perovskite potassium trifluoromagnesate [Pm-3m, #221] / GW (G₀W₀@PBE) / theoretical band gap: 11.44 eV
Pb4TeSe3 [Pm-3m] / PBEsol (remark: doubtful: the gap is so narrow that the bands may be crossed or inverted) / theoretical band gap: 0.04 eV